Calculations on TiWRu2 (#63) with DFT-LDA (remark: doubtful: it includes the strain energy of another functional's geometry) yield an energy of formation of -0.29 eV/atom.